Crystal; Symmetry; Case; Functional; Remark; Result
gas-phase dissociation SiH2Et → SiH2 + C2H5; -; -; PBE0-D3(BJ)//ωB97X-D3(BJ); not checked against measurements; bond cleavage energy at 0 K 2.73 eV
bare (110) face of molybdenum; -; "reaction Ru(EtCp)2 → Ru(EtCp)* + EtCp* (Ru(EtCp)2 = bis(ethylcyclopentadienyl)ruthenium) at a full inhibitor layer of butanethiol (bound by BuSH → C4H9S* + ½ H2; 5.9 per nm²), 1.54 nm² slab cell, gas phase at 10 Pa"; transition-state theory on optB88-vdW//r²SCAN+rVV10; "not checked against measurements; from a constrained structure, not a true saddle; the inhibitors move aside, over an unknown barrier; with estimated vibrations"; log10 of the rate constant from the adsorbed state in s⁻¹ at 250 °C -68.0
amorphous Al₂O₃ with 7.2 OH/nm²; -; "reaction [C2H5O]* + Mo(NtBu)2(NMe2)2 → NMe2* + [C2H5O]Mo(NtBu)2(NMe2) (Mo(NtBu)2(NMe2)2 = bis(tert-butylimido)bis(dimethylamido)molybdenum) at a full inhibitor layer of ethanol (bound by EtOH + OH* → C2H5O* + H2O; 5.4 per nm²), 1.11 nm² of surface per supercell"; HSE06-D3(BJ)//r²SCAN+rVV10; "not checked against measurements; in the adsorbed product the ligand only bridges to the surface; one patch of a glass that a learned potential made; the slab has a lower form"; energy of the adsorbed products relative to the separated reactants 0.80 eV
the reaction Ni(CO)4* → Ni(CO)3* + CO* on Al/Ni-terminated NiAl(110) precovered with 3.2 CH3 per nm²; -; 0.94 nm² cell; optB88-vdW//rev-vdW-DF2; "the same calculation in rev-vdW-DF2 missed its lab check on clean surfaces' barriers; it binds differently on the clean surface"; ΔE_a,app (covered − clean), with gas-phase reference states -1.38 eV
gaseous RuO2F; -; name: fluorodioxoruthenium; CCSD(T)//ωB97X-D3(BJ); "not checked against measurements; a ground state's spin is unsure; spin-contaminated"; AIE 11.03 eV
H elimination from the CH₃CH(CH₂)CH₃ ligand of Ti(CH₃CH(CH₂)CH₃)I3* to give Ti(CH₃C(CH₂)CH₃)I3* and H* on Al-terminated Al₃Ti(110); -; -; rev-vdW-DF2; further bonds break past the saddle; "breaking C-H bond distance at the TS 1.85 angstrom; ν_imag of the transition state (magnitude, slab frozen) 627 1/cm; q_Bader(ads) at the TS -1.84 e; ZPE correction to the forward barrier -0.23 eV"
polar orthorhombic (Pca21) HfO2 with Al on 6.25% of the cation sites and Ta on 6.25% of the cation sites; -; (001) film at 0% biaxial strain, one quasi-random Hf28Al2Ta2O64 cell; DFT-r2SCAN; not checked against measurements; "tr(ε^S)/3 (static, relative) 22.8; low-frequency dielectric constant along the growth direction at constant strain 24.4; ⟨ε_∞⟩ 4.69; clamped static relative permittivity along a (long axis) 19.1; b-axis static k value at fixed strain 25.1; static k value along the polar c axis at fixed strain 24.4"
monoclinic zirconia; P2₁/c; point defect Si_Zr, lowest-energy configuration for each charge state; DFT-HSE06; not checked against measurements; "ΔE_f (q = 0) at a hydrostatic volume change ΔV/V_0 = -1.5% 40 meV; ΔE_f (q = 0) at a hydrostatic volume change ΔV/V_0 = +1.5% -46 meV; strain-induced shift in formation energy under -2% in-plane biaxial strain on (001), charge state q = 0 -372 meV; strain-induced shift in formation energy under +2% in-plane biaxial strain on (001), charge state q = 0 130 meV; ΔE_f (q = 0) at -1% strain under uniaxial stress along [100] -24 meV; ΔE_f (q = 0) at +1% strain under uniaxial stress along [100] 23 meV"
shorted MIM capacitor with a wurtzite AlN(0001) layer and SrNbO₃(001) electrodes (NbO₂ termination); -; 8-cation-layer film, SrNbO₃ (cubic perovskite) strained to the film lattice, abrupt monodomain model; LDA on r²SCAN+rVV10 geometries; "not checked against measurements; the electrode is strained by up to 5.7%; an electrode reconstructed"; out-of-plane electric field E_z inside the film (negative if antiparallel to P) -2.1 MV/cm
bixbyite indium oxide; Ia3̄; point defect Cu_In, indium site having 6 oxygen neighbours, mean distance 2.18 Å, excess of spin-up over spin-down worth 2 μB at charge 0 and 1 μB at charge -1, charge -1 relaxed to a metastable form; DFT-r2SCAN; "one charge would lose its carrier to a band; this method missed its lab check"; "acceptor level (0/-) above E_v 1.69 eV; acceptor level (0/-) below E_c -0.02 eV"
ionizing electron–MoO₂(OH)₂ collision producing MoO₂(OH) + OH⁺ + 2e in the gas phase; -; -; r²SCAN-D4//ωB97X-D3(BJ); not checked against measurements; thermochemical threshold at 0 K 17.68 eV
yttrium-substituted tetragonal ZrO₂ (P42/nmc) with a cation doping level of 6.25%, a compensating vacancy concentration of 1.56% of O sites and sequential dopant filling of adjacent cation layers parallel to (010) of the ferroelectric phase; -; Zr₃₀Y₂O₆₃ periodic cell, no epitaxial constraint, relaxed lattice; r²SCAN+rVV10; -; "average effective coordination number of Y 7.8; mean bond length around Y 2.301 angstrom; average effective coordination number of Zr 6.7; mean bond length around Zr 2.157 angstrom; average effective coordination number of O 3.4; mean bond length around O 2.165 angstrom"